First-principles data

amorphous HfO2 surface with an OH density of 6.7 nm⁻², reaction O-H* + MoCp2H2 → O-MoH(C5H5)2* + H2 (MoCp2H2 = bis(cyclopentadienyl)dihydridomolybdenum), 1.19 nm² cell, gas at 10 Pa / transition-state theory on HSE06-D3(BJ)//r2SCAN+rVV10 (remark: r2SCAN+rVV10 missed its lab check on sticking probabilities; one patch of a glass that a learned potential made; with estimated vibrations) / Arrhenius activation energy referenced to the adsorbed state at 250 °C: 2.34 eV / log10(k/s⁻¹) from the adsorbed state at 250 °C: -9.0 / decadic logarithm of the reverse reaction rate constant, k in s⁻¹, at 250 °C: 3.3 / log10 of the reaction probability per surface collision at 250 °C: -12.0
bare Cu(111), reaction HfCp(OMe)3 → Hf(C5H5)(OMe)2* + OMe* (HfCp(OMe)3 = (cyclopentadienyl)trimethoxohafnium) at a full inhibitor layer of acetylacetone (enol) (bound by Hacac → C5H7O2* + ½ H2; 2.7 per nm²), less one molecule per cell,, 1.48 nm² cell / optB88-vdW//r2SCAN+rVV10 (remark: not checked against measurements; the inhibitors move aside, over an unknown barrier) / energy change of reaction from isolated reactants to adsorbed products: -0.18 eV
Ru(0001) with O adatoms occupying 25% of the hcp hollow sites in a (2×2) array, reaction [C6H6N]H* + Ru(EtCp)2 → [C6H6N]Ru(EtCp)* + EtCpH (Ru(EtCp)2 = bis(ethylcyclopentadienyl)ruthenium) at a full inhibitor layer of aniline (bound by aniline → C6H6N* + ½ H2; 4.0 per nm²), less one molecule per cell,, 1.76 nm² cell, gas at 10 Pa / transition-state theory on rev-vdW-DF2//r2SCAN+rVV10 (remark: not checked against measurements; with estimated vibrations) / log10(net TOF / s⁻¹) at 150 °C, without competing reactions: -18.9 / log10(net TOF / s⁻¹) at 250 °C, without competing reactions: -15.4 / log10(net TOF / s⁻¹) at 350 °C, without competing reactions: -12.9
bare TiN(100) slab, reaction MoO2Cl2 → MoO2Cl* + Cl* at a full inhibitor layer of methanesulfonic acid (bound by MeSO3H → CH3SO3* + ½ H2; 5.6 per nm²), 1.78 nm² cell, gas at 10 Pa / transition-state theory on r2SCAN+rVV10 (remark: not checked against measurements; from a constrained structure, not a true saddle; its electronic state is in doubt; the final products' energy is unknown; with estimated vibrations) / log10(net TOF / s⁻¹) at 250 °C, without competing reactions: -45.6 / log10(net TOF / s⁻¹) at 400 °C, without competing reactions: -35.9 / log10(net TOF / s⁻¹) at 550 °C, without competing reactions: -29.7
clean W(110) surface, Mo(CO)6 adsorbed on a full inhibitor layer of benzenethiol (bound by PhSH → C6H5S* + ½ H2; 2.0 per nm²), less one molecule per cell,, 1.48 nm² cell, gas at 10 Pa / transition-state theory on r2SCAN+rVV10 (remark: not checked against measurements; the adsorbed molecule has taken so much charge that it has all but reacted; with estimated vibrations) / lg θeq for molecular adsorption at 250 °C, with no reactions considered: 0.0
bare cubic TaN(100), distorted, tetrakis(dimethylamido)hafnium adsorbed on a full inhibitor layer of ethanol (bound by EtOH → C2H5O* + ½ H2; 7.8 per nm²), 1.54 nm² cell, gas at 10 Pa / transition-state theory on r2SCAN+rVV10 (remark: not checked against measurements; its electronic state is in doubt; the ideal slab's distortion is peculiar to this cell; with estimated vibrations) / lg θeq for molecular adsorption at 250 °C, with no reactions considered: -10.5
α-cristobalite SiO2(101) with 4.9 Cl per nm², reaction Cl* + MoOCl4 → MoOCl5* (bound by one of its O in the place of that Cl), 1.63 nm² cell / r2SCAN+rVV10 / Mo–Cl separation at the saddle point for the bond that forms: 2.60 Å / O–Si separation at the saddle point for the bond that forms: 2.00 Å / dTS(Cl–Si) of the bond cleaved in the reaction: 2.21 Å / lower bound on the imaginary frequency of the transition state: 62 cm⁻¹